First-principles data

In₃GaSe₃S [P3m1, No. 156]
functional: HSE06@PBE
theoretical widest gap in the density of states around E_F: 1.164 eV
theoretical gap between the highest occupied and lowest unoccupied levels: 1.164 eV

Ga₂SeS [C2/m, No. 12], freestanding sheet, 1 layer thick
functional: r²SCAN+rVV10
ionization potential: 6.21 eV

Zr3C2N [P-31m], O substituting for C (site 1 of 3), 1 in 12
functional: PBEsol
D(E) averaged from about 0.4 eV below to about 0.4 eV above E_F: 0.325 states/eV per atom

KCaCO₃F (112̄0) surface [P6̄m2, No. 187], 5.2 Å thick
functional: HSE06
theoretical bandgap energy: 5.39 eV

In₆PAs₃Sb₂ [P3m1, No. 156], neutral As-on-In antisite defect (site 1 of 6), relative to the pure elements, supercell of 36 atoms
functional: r2SCAN
E_form: 0.66 eV

galena (PbS) [Fm3̄m, No. 225], neutral F interstitial, sulfur-rich, 32 atoms/cell
functional: PBE
remark: doubtful: it includes the strain energy of another functional's geometry
E_form: -1.64 eV

Cs₂SnBrI₅ [I4mm, No. 107], substitutional Nb on the Sn site, 1-in-4 replacement
functional: r2SCAN
substitution energy E_sub: -1.00 eV

Sc₂InN₃ [P3̄m1, No. 164], neutral N self-interstitial, +3% biaxial strain in the (0001) plane (cubic {111}), 24-atom supercell, referenced to the pure elements
functional: MACE-MPA-0 (machine-learned potential)
E_form: 2.71 eV

RuCuAl [F-43m]
functional: r2SCAN
ΔE_f: 0.20 eV per atom

WMoN₂ [P3̄m1, No. 164]
functional: PBEsol
ΔE_f: -0.50 eV per atom

InGa₂N₃ (100) surface [Cmc2₁, No. 36], 9.9 Å thick
functional: PBEsol+D3(BJ)
ionization potential: 6.12 eV

Co₄MnW₃P₄ [Pm, No. 6]
functional: PBE
theoretical bandgap energy: 0.00 eV

CdZnO₂ (112̄0) surface [R3m, No. 160], 6.6 Å thick
functional: PBEsol
ionization potential: 5.74 eV

Na₆Li₂HfO₆ [P1, No. 1]
functional: SevenNet-0 (machine-learned potential)
ΔE_f: -1.88 eV per atom

rutile RuO₂, neutral O self-interstitial, ruthenium-rich, 24 atoms/cell
functional: PBEsol
E_form: 4.56 eV

ZrO2 [Ccce], F substituting for O, under -3.6% of biaxial strain in the (110) plane, 1 in 16
functional: PBE
remark: doubtful: the moment doesn't fit the electron count, so bands are partly filled on this k-mesh
total spin moment m_s of the cell: 0.540 μ_B
largest local spin magnetic moment μ_spin: 0.068 μ_B

Sn₄S₃Se [Imm2, No. 44], substitutional Sb on the Sn site (next to 5 S), 1-in-12 replacement
functional: rev-vdW-DF2
lattice parameter along the a axis: 4.133 Å
lattice parameter b: 8.219 Å
c: 11.65 Å
average nearest-neighbor distance at the 5-coordinate dopant site: 2.757 Å
relative change in volume per atom: -0.406 %

Ti3Nb3Al2C4 [P3m1]
functional: PBEsol
D(E) averaged from about 0.4 eV below to about 0.4 eV above E_F: 0.354 states/eV per atom

La3Sc [Imm2]
functional: r²SCAN+D3(BJ)-ATM
D(E) averaged from about 0.2 eV below to about 0.2 eV above E_F: 1.567 states/eV per atom
Fermi-surface average of v_F: 2.224 10⁵ m/s

NaCu₇O₄ [C2/m, No. 12]
functional: HSEsol
theoretical widest gap in the density of states around E_F: 2.351 eV
theoretical gap between the highest occupied and lowest unoccupied levels: 2.351 eV

HfTiSi₄ [C2/m, No. 12], substitutional Al on the Si site (next to 3 Hf, 4 Si and 1 Ti), 4.17% Al doping
functional: PBE
D(E) averaged from about 0.4 eV below to about 0.4 eV above E_F: 0.266 states/eV per atom

Sr2Bi [I4/mmm], (100) surface, 7.5 Å film
functional: PBEsol
average distance from each atom to its closest neighbor: 3.409 Å
geometric slab thickness excluding atomic radii: 6.346 Å
shortest interatomic distance: 3.258 Å

ZrTiGe2 [R-3m], (11-20) surface, 7.6 Å film
functional: revPBE
remark: doubtful: it includes the strain energy of another functional's geometry
specific surface energy: 1.62 J m-2

In₂AlN₃ (100) surface [Cmc2₁, No. 36], 5.1 Å thick
functional: PBEsol
theoretical bandgap energy: 0.39 eV

BiSbSe₃ [R3m, No. 160], freestanding sheet, 2-layer-thick film
functional: MACE-MPA-0+D3(BJ) (machine-learned potential)
cleavage energy: 0.36 J m-2

Mg₅ZnO₆ [C2/m, No. 12]
functional: rigid-ion Morse (force field)
atomic volume: 9.4 Å³ per atom

tetragonal CsO₂ (001) surface, 7.1 Å thick
functional: PBEsol
specific surface energy: 0.11 J m-2

Sn₄Si₃GeO₁₆ [Pmm2, No. 25]
functional: PBE
directionally averaged hole effective mass (harmonic mean): 1.483 mₑ

Mo₂NiB₂ (010) surface [Immm, No. 71], 4.5 Å thick
functional: r2SCAN
D(E) averaged from about 0.2 eV below to about 0.2 eV above E_F: 0.274 states/eV per atom

W₆C₅ (110) surface [C2/m, No. 12], 13.1 Å thick
functional: r2SCAN
WF: 4.22 eV

HfSn₂GeO₈ [Pmmm, No. 47]
functional: HSE06@PBE
theoretical bandgap energy: 3.04 eV

ZrTaC2 [P4/mmm], (110) surface, 6.9 Å film
functional: LDA
WF: 3.53 eV